Calculated properties

amorphous Ga-Zn oxide (Ga:Zn = 1:5), Zn atom (bonded to 4 O; 3.48 Å from the defect) at an O vacancy (charge +2; the missing O was bonded to 1 Ga and 2 Zn; nearest metals Zn at 1.8 Å, Zn at 1.8 Å, Ga at 2.9 Å, Zn at 3.1 Å and Zn at 3.5 Å); LAK on r2SCAN geometries (remark: such values missed their lab check; a learned potential made the glass); C_Q(⁶⁷Zn) 20.0 MHz
In-Zn-O in the amorphous phase (In:Zn at. ratio 1:2), Zn atom (bonded to 4 O; 2.94 Å from the defect) at interstitial H (charge -1; as H on metal; nearest metals Zn at 1.7 Å, Zn at 1.7 Å, Zn at 2.6 Å, Zn at 2.7 Å and Zn at 2.9 Å); HSE06 on r2SCAN geometries (remark: such values missed their lab check; a learned potential made the glass; usually not the lowest form at this charge; includes a lasting rearrangement of the glass); C_Q(⁶⁷Zn) -19.0 MHz
Ga-Zn-O in the amorphous phase (Ga:Zn at. ratio 1:2), Zn atom (bonded to 4 O; 3.72 Å from the defect) (the lower in coupling of 2 such) at interstitial H (charge -1; as a hydroxyl; nearest metals Ga at 2.3 Å, Ga at 2.5 Å, Ga at 2.5 Å, Zn at 3.0 Å and Zn at 3.5 Å); LAK on r2SCAN geometries (remark: such values missed their lab check; a learned potential made the glass; metals trap two of the electrons, and in HSE06 such forms are almost never as stable as charge +1); C_Q(⁶⁷Zn) -10.7 MHz
In-Zn-O in the amorphous phase (In:Zn at. ratio 1:5), Zn atom (bonded to 4 O; 3.29 Å from the defect) at an O vacancy (charge +2; the missing O was bonded to 4 Zn; nearest metals Zn at 1.7 Å, Zn at 2.4 Å, Zn at 2.7 Å, Zn at 2.9 Å and In at 3.1 Å); LAK on r2SCAN geometries (remark: such values missed their lab check; a learned potential made the glass; includes a lasting rearrangement of the glass); C_Q(⁶⁷Zn) 21.0 MHz
amorphous In-Ga-Zn oxide (In:Ga:Zn = 1:3:6), Zn atom (bonded to 4 O; 3.01 Å from the defect) at interstitial H (charge -1; as a hydroxyl; nearest metals Zn at 2.4 Å, In at 2.6 Å, Ga at 2.6 Å, Ga at 2.6 Å and Zn at 2.7 Å); LAK on r2SCAN geometries (remark: such values missed their lab check; a learned potential made the glass; metals trap two of the electrons, and in HSE06 such forms are almost never as stable as charge +1); C_Q(⁶⁷Zn) 19.0 MHz
a-In–Ga–Zn–O with cation ratio In:Ga:Zn = 2:1:3, Zn atom (bonded to 5 O; 3.80 Å from the defect) at an O vacancy holding one H (charge -1; as H on metal; the missing O was bonded to 2 In and 2 Zn; nearest metals Zn at 1.5 Å, In at 1.7 Å, Zn at 2.1 Å, In at 2.5 Å and In at 3.5 Å); r²SCAN (remark: such values missed their lab check; a learned potential made the glass; it may ionize in a larger cell; metals trap two of the electrons, and in HSE06 such forms are almost never as stable as charge +1); C_Q(⁶⁷Zn) -20.9 MHz; EFG asymmetry parameter η 0.65
a-In–Ga–Zn–O with cation ratio In:Ga:Zn = 1:1:2, Zn atom (bonded to 3 O and 1 H; to 3 O without the defect; 1.78 Å from the defect) at an O vacancy holding one H (charge -1; as H on metal; the missing O was bonded to 2 Ga and 1 Zn; nearest metals Ga at 1.5 Å, Ga at 1.7 Å, Zn at 2.1 Å, Zn at 3.2 Å and Zn at 3.4 Å); HSE06 on r2SCAN geometries (remark: such values missed their lab check; a learned potential made the glass; metals trap two of the electrons, and in HSE06 such forms are almost never as stable as charge +1); C_Q(⁶⁷Zn) 36.4 MHz